DFT results

[r²SCAN+rVV10] S5 Sn3 (P2₁/m, monoclinic): density = 4.46 g/cm³, energy above competing phases = 12 meV/atom, cohesive energy = 3.73 eV/atom